Computed values

Crystal; System; Method; Remark; Log10 of the prefactor of the reaction from the adsorbed state in s⁻¹ (250 °C); Log10 of the rate constant of the reaction from the adsorbed state in s⁻¹ (250 °C)
Si-H-terminated α-cristobalite SiO2(101) (4.9 groups/nm²); reaction Si-H* + Hf(MeCp)2Me(OMe) → Si-Hf(MeCp)2(OMe)* + CH4 (Hf(MeCp)2Me(OMe) = methoxo(methyl)bis(methylcyclopentadienyl)hafnium), 1.63 nm² cell, gas at 10 Pa; transition-state theory on r²SCAN+rVV10; "this method missed its lab check on sticking probabilities; with estimated vibrations"; 10.0; -6.5